fluorite-type PtGa₂ in Fm3̄m, cubic by r2SCAN+SOC (remark: not checked against measurements) => square of the Drude plasma energy, (ħω_p)² 65.2 eV²
unmodified tungsten (110), ordered monolayer of the phosphonic acid C10H6F17O3P (R-PO(OH)2 → RPO3* + H2, R = 1H,1H,2H,2H-perfluorodecyl) by r2SCAN+rVV10 on rev-vdW-DF2 geometries (remark: this kind of calculation missed its lab check) => coverage Γ of lowest E per molecule (tested at 2.36, 2.83 and 3.54) 3.54 molecules/nm²
cubic diamond (C), substitutional Se impurity by DFT-HSE06 => zero-phonon line for hole capture in charge state +1 2.88 eV, lattice reorganization energy λ (h⁺ capture, initial q = +1) 0.68 eV, mean phonon energy ħω for hole capture at q = +1 92 meV, lower bound on the HR factor for hole capture at charge +1 7.4, classical hole capture barrier (q = +1) 1.79 eV, vertical emission energy for radiative hole capture by the +1 state 2.20 eV
bimolecular gas-phase abstraction step SiH₃ + SiCl(CH₃)₃ → SiH₃Cl + Si(CH₃)₃ by PBE0-D3(BJ)//ωB97X-D3(BJ) => Δ_rH(298 K) 37.1 kJ/mol
reaction [Cr(C₂H₃N₃)(H₂O)₅]³⁺ ⇌ [Cr(C₂H₃N₃)(OH)(H₂O)₄]²⁺ + H⁺ in aqueous solution, ligand, in any protonation state: 1,2,4-triazole by r2SCAN-D4/SMD//B3LYP-D4 with 12 explicit outer waters (remark: the same calculation in ωB97M-V/SMD missed its lab check; the method's mean absolute error on like measurements is 2.6 log units) => acidity constant pK_a at 25 °C 4.1
gas-phase reaction GaH2(NH2) → GaH + NH3 by transition-state theory on ωB97M-V//PBE0-D3(BJ) (remark: not checked against measurements) => log10 of the high-pressure-limit unimolecular rate constant k∞ in s⁻¹ at 200 °C -15.7, log10 of the high-pressure-limit unimolecular rate constant k∞ in s⁻¹ at 300 °C -10.5, log10 of the high-pressure-limit unimolecular rate constant k∞ in s⁻¹ at 400 °C -6.9
thermal ALD of Rh on Rh(111) using CpRh(butadiene) followed by (CH₃)₃CNH₂, doses: 10 Pa for 2 s then 100 Pa for 10 s, with 5 s purges by a mean-field microkinetic model on RPBE//rev-vdW-DF2 (worse than guessing on published processes) (remark: this model missed its lab check; the precursor already loosens a ligand as it lands; the model has no sink for the precursor's carbon, so any that stays limits growth; no growth of Rh, with solid C favoured; that may be false, as this functional puts deposition too far uphill) => net per-cycle Rh growth at 100 °C 0.00 atoms/nm², net per-cycle Rh growth at 200 °C 0.00 atoms/nm², net per-cycle Rh growth at 300 °C 0.00 atoms/nm², net per-cycle Rh growth at 400 °C 0.00 atoms/nm²
hexagonal GaN (gallium nitride) in P6₃mc, hexagonal, Al substituting for Ga at the I2 intrinsic stacking fault on (0001), defect charge of 0 by DFT-r2SCAN => aluminum Bader net charge at the nearest site to the fault plane 2.49 e, nearest-neighbor distance of Al on the site nearest the fault plane 1.897 Å, Q_Bader(Al), far from the fault 2.50 e, d_NN(Al) far from the fault 1.896 Å, V_rel (far from the fault) -2.0 Å³
hexagonal AlN (aluminum nitride) in P6₃mc, hexagonal, primary knock-on aluminum atom, wurtzite (B4), 4-fold coordinated by N, 192-atom box at 0 K, initial momentum tilted about 3° from [112̄0] and 33° from the bond vector toward a neighbor, with the Al atom 3.1 Å ahead lying 0.2 Å off the recoil axis, one simulation with 61.6 eV transferred to the struck atom by PBEsol on r2SCAN geometries (remark: not checked against measurements) => excess potential energy ΔE_pot over the pristine lattice at the trajectory's highest-energy snapshot 41.56 eV
gaseous GaHMeCl, name: chlorohydrido(methyl)gallium by binary-encounter-Bethe (BEB) theory on Hartree-Fock orbitals with an ωB97M-V threshold (remark: not checked against measurements) => maximum total EI cross section 9.39 Å², energy of the electron-impact ionisation cross-section maximum 72 eV
0°-aligned SnS₂-on-ZrS₂ heterobilayer in the AbC AbC registry, site letters run upward, cations lowercase and anions uppercase, layers constrained to equal in-plane lattice constants by rev-vdW-DF2 (remark: not checked against measurements; sensitive to the choice of valence shells) => vertical distance between the nearest atomic planes of adjacent layers 2.910 Å
HNMe2 adsorbed on hydroxylated hexagonal La2O3(0001), with 10.0 OH per nm², associative (non-dissociative) adsorption at 0.83 nm⁻² by rev-vdW-DF2//r2SCAN+rVV10 (remark: not checked against measurements; one of several forms of this termination; the surface is metastable, as it has a lower form; a bond of the surface opens) => E_slab+ads − E_slab − E_ads,free -0.71 eV
a free-standing (010) film of 6 cation layers cut from non-polar orthorhombic (Pbcn) ZrO2, indexed on a 5.0 × 5.6 × 5.2 Å cell, bare by r2SCAN+rVV10 (remark: not checked against measurements; the Pbcn crystal isn't quite a minimum; the film left that phase as it relaxed, and what it became depends on the search) => surface excess energy per unit area relative to the parent crystal, averaged over both sides 1.402 J/m^2, ΔE_tot w.r.t. the bulk P21/c phase 522.5 meV per cation, magnitude of the vacuum-level offset between the two faces 0.00 eV
amorphous InGaZnO₄ generated with a cooling rate of 270 K/ps, O atom (bonded to 2 In and 1 Ga; 2.73 Å from the defect) at an O vacancy holding two H (charge 0; as two H on metals; the missing O was bonded to 2 In and 2 Ga; nearest metals Ga at 1.8 Å, In at 2.1 Å, Ga at 2.4 Å, In at 2.5 Å and In at 3.6 Å) by DFT-r2SCAN (remark: such values missed their lab check; a learned potential made the glass) => ¹⁷O quadrupole coupling constant (C_Q) 4.66 MHz, quadrupole asymmetry parameter η 0.65
gas-phase dissociative ionization e⁻ + NHMe → CH3⁺ + NH + 2 e⁻, parent molecule: methylaminyl radical by B2GP-PLYP-D3(BJ)//ωB97X-D3(BJ) (remark: not checked against measurements) => reaction threshold energy from thermochemistry at 0 K 13.00 eV
a-In–Ga–Zn–O with cation ratio In:Ga:Zn = 2:1:3, O atom (bonded to 2 In and 1 Ga; 3.10 Å from the defect) at an O vacancy (charge 0; the missing O was bonded to 2 In, 1 Ga and 1 Zn; nearest metals In at 1.9 Å, In at 2.2 Å, Ga at 2.4 Å, Zn at 3.0 Å and Zn at 3.4 Å) by LAK on r2SCAN geometries (remark: such values missed their lab check; a learned potential made the glass; includes a lasting rearrangement of the glass) => ¹⁷O quadrupole coupling constant (C_Q) 4.60 MHz
the gas-phase dissociative electron attachment e⁻ + RuI → Ru + I⁻ by PBE0-D3(BJ)//ωB97X-D3(BJ) (remark: not checked against measurements; an atom's spin-orbit lowering may be too small) => reaction threshold energy from thermochemistry at 0 K -0.39 eV
Ge(111) surface covered with adsorbed chlorine, reaction SiH4(g) + Cl* → SiH3* + HCl(g) (exchange with a surface group; the two bonds swap partners) at a surface Ge atom, surface supercell of 1.25 nm² by r2SCAN+rVV10 => bond distance of the new Si-Ge bond in the product state 2.41 Å
anatase (TiO₂), Sc atom occupying a Ti lattice site by DD-RSH-CAM (remark: this method missed its lab check on levels) => ZPL position for electron capture by a center of charge 0 3.11 eV, Franck–Condon shift for electron capture at charge 0 1.64 eV, average phonon energy for electron capture in charge state 0 59 meV, Huang–Rhys factor S (lower bound, electron capture, q = 0) 27.6, classical barrier for electron capture by multiphonon emission at a center of charge 0 0.33 eV, peak emission energy E_em for electron capture at charge 0 (if radiative) 1.46 eV
RuAl in Pm-3m, Sn on Ru's site, rich limits set by the pure elements or spontaneous vacancies, ignoring other compounds by DFT-r2SCAN (remark: not checked against measurements; may not be converged with the cell's size) => heat of solution of bulk tin at the Ru-rich limit 1.03 eV, heat of solution of bulk tin at the Al-rich limit -0.39 eV
amorphous HfO₂ surface with an OH density of 6.7 nm⁻², reaction O-H* + Hf(NMe2)4 → O-Hf(NMe2)3* + HNMe2 (Hf(NMe2)4 = tetrakis(dimethylamido)hafnium) at a full inhibitor layer of butylphosphonic acid (bound by BuPO3H2 + OH* → PC4H10O3* + H2O; 3.3 per nm²), supercell area of 1.19 nm² by ωB97M-V//r2SCAN+rVV10 (remark: not checked against measurements; from a constrained structure, not a true saddle; one patch of a glass that a learned potential made) => ΔE‡ relative to the separated reactants 1.02 eV, energy barrier with respect to the adsorbed state 1.89 eV, transition-state energy difference between the inhibited and uninhibited surfaces (inhibited − uninhibited, each at its best site) 3.15 eV
gas-phase dissociative ionization e⁻ + Ir(thd)(CO)2 → Ir(CO)2 + thd⁺ (rearranged) + 2 e⁻, thd: 2,2,6,6-tetramethyl-3,5-heptanedionato by PBE0-D3(BJ)//ωB97X-D3(BJ) (remark: not checked against measurements) => reaction threshold energy from thermochemistry at 0 K 10.74 eV
attack of F⁻(aq) that cleaves the Hf–O linkage in HfF₃–OSi(OH)₃ (a molecular model of hafnium silicate), 3 additional explicit water molecules, 1 M etchant, pathway in which the metal first binds the incoming group by ωB97M-V/SMD//B3LYP-D4 (remark: this method missed its lab check; includes the metal's uptake of water; the metal may hold too few waters; forms with a further bridge, which can be much lower, were left out) => Gibbs free energy of association of the separated reactants into the reactant complex at 25 °C -98.1 kJ/mol, ΔG_TS1 relative to the sum of the isolated reactants (Hf–F bond making, T = 25 °C) -62.1 kJ/mol, Gibbs free energy of the first intermediate (bond intact, new non-water ligand on the metal) relative to the separated reactants at 25 °C -123.7 kJ/mol, Gibbs free energy of TS2 (2 H transfers) relative to the separated reactants at 25 °C -86.6 kJ/mol, ΔG of the second intermediate vs. separated reactants (bond intact, new ligand other than H2O on the metal, 25 °C) -95.0 kJ/mol, ΔG of the product complex vs. separated reactants (25 °C) -102.8 kJ/mol
supported W cluster of 3 atoms on α-SiO₂(101) (cristobalite) with 4.9 single SiOH/nm², lowest in energy among the flat-lying isomers by r2SCAN+rVV10 (remark: may include a change of the surface itself; the flat form isn't level) => minimum W-W interatomic distance in the cluster 2.25 Å, shortest bond length to surface O 2.37 Å, net atomic charge summed over the cluster, Bader method 0.23 e, total Hirshfeld spin moment of the cluster 0.1 μ_B, adhesion energy of the cluster to the support, without cluster relaxation energy (positive = attractive) 1.71 eV